Nb2TiN3 in Immm, +3% biaxial strain in the (100) plane by DFT-LDA -> density of states within about 0.2 eV of the Fermi energy 0.450 states/eV per atom
Co6PtPd in P4/mmm by r2SCAN-L -> density of states within about 0.2 eV of the Fermi energy 1.000 states/eV per atom, spin polarization P close to the Fermi level -72.01 %, maximum spin magnetic moment on a single atom 1.842 μ_B